Computed values

| Crystal | Case | Method | Remark | Intrinsic coercive field from the path's steepest slope (forward) [MV/cm] | Intrinsic coercive field from the path's steepest slope (backward) [MV/cm] |
|---|---|---|---|---|---|
| cation-codoped polar orthorhombic ZrO2 containing Al (6.25% of cation sites) and Ta (6.25% of cation sites) | zero stress, one Zr28Al2Ta2O64 SQS supercell, coherent switching path through the t-phase | GGA-PBEsol | the same calculation in r2SCAN+rVV10 missed its lab check; real films switch at far lower fields | 6.3 | 9.2 |
| polar o-Hf0.5Zr0.5O2 with 6.25% of the cations replaced by Si | biaxially strained (0%) (111) film, single Hf15Zr15Si2O64 SQS, coherent polarization reversal through the tetragonal structure | r2SCAN+rVV10 | this method missed its lab check; the tetragonal structure is distorted; real films switch at far lower fields | 27.1 | 7.7 |
| polar orthorhombic (Pca21) HfO2 with Sb on 18.8% of the cation sites and compensating vacancies on 4.69% of the O sites | stress-free, one quasi-random Hf26Sb6O61 cell, uniform polarization reversal with oxygen crossing the cation planes, through Pbcm | GGA-PBEsol | the same calculation in r2SCAN+rVV10 missed its lab check; real films switch at far lower fields | 18.0 | 13.7 |
| wurtzite GaN with Gd on 33.3% of the cation sites | stress-free, one quasi-random Ga32Gd16N48 cell, uniform polarization reversal through the layered hexagonal structure | DFT-LDA | the same calculation in r2SCAN+rVV10 missed its lab check; real films switch at far lower fields | 23.9 | 25.2 |
| polar orthorhombic Hf0.5Zr0.5O2 (space group 29) with cation-site Al at 6.25% and compensating O vacancies on 1.56% of the O sublattice | (001) film, -3% biaxial strain, Hf15Zr15Al2O63 SQS cell, homogeneous polarization switching with polar and spacer layers interchanged | r2SCAN meta-GGA | the same calculation in r2SCAN+rVV10 missed its lab check; real films switch at far lower fields | 9.6 | 5.6 |
| La,Sc-codoped polar orthorhombic (Pca2_1) HfO2 with La on 3.12% and Sc on 3.12% of the cation sites and compensating vacancies on 1.56% of the O sites | no applied stress, Hf30LaScO63 quasirandom supercell (one configuration), homogeneous reversal via polar-spacer layer interchange | r2SCAN meta-GGA | the same calculation in r2SCAN+rVV10 missed its lab check; another path to the same state is lower; real films switch at far lower fields | 14.0 | 12.3 |
| wurtzite GaN with 16.7% Dy on the cation sublattice | zero stress, single Ga40Dy8N48 SQS, homogeneous polarization switching via the nonpolar h-BN-like phase | r2SCAN meta-GGA | the same calculation in r2SCAN+rVV10 missed its lab check; real films switch at far lower fields | 30.5 | 30.2 |
| polar orthorhombic (Pca21) Hf0.5Zr0.5O2 with Mg on 3.12% of the cation sites and compensating vacancies on 1.56% of the O sites | (001) film at +2% biaxial strain, one quasi-random Zr16Hf15MgO63 cell, uniform polarization reversal with oxygen crossing the cation planes, through Pbcm | DFT-LDA | the same calculation in r2SCAN+rVV10 missed its lab check; real films switch at far lower fields | 15.2 | 15.2 |
| wurtzite-type AlN with zinc substituted on 25% and vanadium on 12.5% of the cation sites | zero stress, single Al30Zn12V6N48 SQS, homogeneous polarization switching via the nonpolar h-BN-like phase | r2SCAN meta-GGA | the same calculation in r2SCAN+rVV10 missed its lab check; real films switch at far lower fields | 24.1 | 24.2 |
| wurtzite Al0.67Sc0.33N with 8.33% B on the cation sublattice | zero stress, single Al28Sc16B4N48 SQS, homogeneous polarization switching via the nonpolar h-BN-like phase | r2SCAN+rVV10 | this method missed its lab check; real films switch at far lower fields | 16.7 | 21.3 |
| polar orthorhombic Hf0.5Zr0.5O2 (space group 29) with cation-site Gd at 6.25% and compensating O vacancies on 1.56% of the O sublattice | (001) film, -1% biaxial strain, Hf15Zr15Gd2O63 SQS cell, homogeneous polarization switching with polar and spacer layers interchanged | DFT-LDA | the same calculation in r2SCAN+rVV10 missed its lab check; real films switch at far lower fields | 9.7 | 6.3 |
| polar orthorhombic HfO2 (space group 29) with cation-site Sr at 3.12% and compensating O vacancies on 1.56% of the O sublattice | ε = +3% (biaxial), (001) film, Hf31SrO63 SQS supercell, uniform P reversal, oxygen moving across the cation planes via a Pbcm structure | DFT-LDA | the same calculation in r2SCAN+rVV10 missed its lab check; real films switch at far lower fields | 16.5 | 16.5 |
| polar o-HfO2 with 6.25% of the cations replaced by Ce | (111) film, 0% biaxial strain, Hf30Ce2O64 SQS cell, homogeneous polarization switching with polar and spacer layers interchanged | GGA-PBEsol | the same calculation in r2SCAN+rVV10 missed its lab check; another path to the same state is lower; real films switch at far lower fields | 14.8 | 14.9 |
| Y,Sc-codoped polar orthorhombic (Pca2_1) HfO2 with Y on 6.25% and Sc on 6.25% of the cation sites and compensating vacancies on 3.12% of the O sites | no applied stress, Hf28Y2Sc2O62 quasirandom supercell (one configuration), homogeneous reversal via polar-spacer layer interchange | GGA-PBEsol | the same calculation in r2SCAN+rVV10 missed its lab check; real films switch at far lower fields | 9.3 | 7.5 |
| polar orthorhombic ZrO2 (space group 29) with cation-site Ba at 3.12% and compensating O vacancies on 1.56% of the O sublattice | ε = +1% (biaxial), (111) film, Zr31BaO63 SQS supercell, uniform P reversal, oxygen moving across the cation planes via a Pbcm structure | GGA-PBEsol | the same calculation in r2SCAN+rVV10 missed its lab check; real films switch at far lower fields | 16.3 | 14.8 |
| HfO2 (Pca2₁) | (001)-oriented film under +2% epitaxial (biaxial) strain, coherent switching by the shift-across (SA) path through Pbcm | DFT-LDA | the same calculation in r2SCAN+rVV10 missed its lab check; real films switch at far lower fields | 16.9 | 16.9 |